Computed values

Q: What does r²SCAN+rVV10 give for rhombohedral rubidium mercury phosphide (Rb₄HgP₂) in R3̄m, no. 166?
A: The net spin moment is 0.0 μB per atom.

Q: What does r2SCAN meta-GGA give for tetragonal lithium copper phosphide (LiCu₂P₂) in I4/mmm, no. 139?
A: The r2SCAN resistivity of a square wire of width 8 nm at 300 K is 26.6 μΩ-cm and the ρ_ph(300 K) × density is 46.3 μΩ cm g/cm³.

Q: What does r²SCAN+rVV10 give for orthorhombic GeNSr₃ in Cmcm, no. 63?
A: The mean atomic volume is 27 Å3/atom.

Task: estimate the r2SCAN meta-GGA result for NiAs-type barium oxide in P6₃/mmc, no. 194.
Answer: static dielectric constant 23
Experimentally, BaO (cubic) has a static permittivity of 34 (at 1 MHz).

Task: estimate the r2SCAN meta-GGA result for rhombohedral titanium gallium carbide (Ti₄GaC₃) in R3̄m, no. 166.
Answer: mean atomic volume 12 Å3/atom

Q: What does r²SCAN+rVV10 give for orthorhombic lithium trifluoroberyllate in Ama2, no. 40?
A: The formation energy is -3.4 eV per atom.
When LiBeF3 (phase not stated) is measured, the formation enthalpy is -394.55 kcal/mol (298 K).

Task: estimate the r2SCAN meta-GGA result for ZrCoH3 in Cmcm.
Answer: mean atomic volume 8 Å3/atom

Task: estimate the r2SCAN meta-GGA result for cubic Ge₂Nb₁₂SnTe in Fm3̄, no. 202.
Answer: volumetric mass density 8.80 g cm⁻³, signed distance to the hull of all other phases (positive above) 44 meV per atom, cohesive energy E_c 5.94 eV per atom and total density of states (TDOS) at E_F 1.07 per eV per atom

Q: What does HSE06 hybrid DFT give for trigonal hafnium oxydifluoride in P3₁21, no. 152?
A: The calculated direct band gap is 7.03 eV.

Q: What does r2SCAN meta-GGA give for monoclinic potassium tetrafluoropalladate(II) in C2/m, no. 12?
A: The volumetric mass density is 3.60 g cm⁻³, the signed distance to the hull of all other phases (positive above) is -30 meV per atom and the cohesive energy E_c is 3.72 eV per atom.

Task: estimate the r²SCAN, of the electrons alone, at long wavelengths result for NaAgI2 in Pmn21.
Answer: refractive index 1.841 and optical anisotropy Δn 0.054

Task: estimate the DFT (PBEsol) result for LaNbO4 in I41/amd.
Answer: formation energy -3.1 eV per atom

Q: What does HSE06 hybrid DFT give for BaSr4O5 in I4/mmm?
A: The calculated electronic band gap is 3.6 eV.

Task: estimate the DFT (PBEsol) result for hexagonal LaMgCd intermetallic in P6̄m2, no. 187.
Answer: mean atomic volume 26 Å3/atom

Q: What does r²SCAN+D4 give for trigonal Br₂Cd₂Cl₃Li in P3m1, no. 156?
A: The lowest zone-centre optical mode frequency is 18 cm⁻¹, the ω_max(Γ) with LO–TO splitting is 447 cm⁻¹ and the minimum principal static dielectric constant ε_s,min is 7.44.

Task: estimate the vdW-DF3-opt2 result for ScH in P4/nmm.
Answer: calculated electronic band gap 0.0 eV

Task: estimate the PBEsol with the coupling to phonons result for YCo2BeSi in P4/mmm.
Answer: Sommerfeld coefficient 8.60 mJ/(mol K²)

Q: What does G₀W₀@r²SCAN (with r²SCAN's spin-orbit coupling added) give for trigonal indium gallium sulfide (InGaS₃) in P3̄m1, no. 164?
A: The calculated G0W0+SOC direct band gap is 1.96 eV and the calculated minimum direct gap minus fundamental gap from G0W0 with spin-orbit coupling is 0.00 eV.

Q: What does DFT (PBEsol) give for SrTl7 in Fm-3m?
A: The net spin moment is 0.0 μB per atom.

Task: estimate the r2SCAN meta-GGA result for Ti3Ir2Ga3 in P-62m.
Answer: net spin moment 0.0 μB per atom

Q: What does r2SCAN meta-GGA give for rhombohedral B₂BaHfO₆ in R3̄c, no. 167?
A: The calculated direct band gap is 5.40 eV.

Task: estimate the r²SCAN+rVV10 with independent particles and r²SCAN+rVV10's gap, where absorption reaches 1 per μm result for orthorhombic indium oxybromide in Pmmn, no. 59 (remark: by direct transitions alone, 0.27 eV above the indirect gap).
Answer: optical absorption edge taken at α = 1 μm⁻¹ 2.95 eV

Task: estimate the r2SCAN meta-GGA result for monoclinic Sc₅Pt₂ intermetallic in C2/c, no. 15.
Answer: formation energy -0.9 eV per atom

Task: estimate the DFT (PBEsol) result for hexagonal thorium rhodium silicide (ThRhSi) in P6₃/mmc, no. 194.
Answer: ω_log 6.7 meV, London penetration depth λ_L in the clean limit 81 nm, intrinsic coherence length ξ_0 9 nm, Fermi-surface variation of the superconducting energy gap Δ 50 % and λ⟨ω²⟩ 235 meV²